First-principles data

When ordered Sn$_{0.5}$Ge$_{0.5}$Se$_{0.5}$Te$_{0.5}$ (space group R3m, #160) is calculated with rVV10, the lowest optical phonon frequency at Γ (imaginary shown as negative) is 57.80 cm-1.

We ran MACE-MPA-0 (machine-learned potential) on STe$_{2}$V$_{2}$ (space group P3m1, #156) (-2.4% biaxial strain in the (0001) plane) and found that its cell volume per atom is 23.1 Å^3/atom.

When Co$_{3}$RuSi$_{4}$ (space group R3, #146) (+2% biaxial strain in the (0001) plane) is calculated with r2SCAN, the mean density of states in a window of roughly ±0.2 eV centred on E$_{F}$ is 0.502 states/eV per atom, the spin polarization near the Fermi level is -59.73 % and the maximum atom-resolved spin moment is 0.480 μB.

We ran PET-MAD-S 1.6+D3(BJ) (machine-learned potential) on ordered Sc$_{0.5}$In$_{0.5}$N (space group R$\bar{3}$m, #166) (-1.2% uniaxial strain along [1-100]) (remark: without LO-TO splitting) and found that its highest phonon wavenumber at q = 0 (without LO–TO splitting) is 623 cm-1.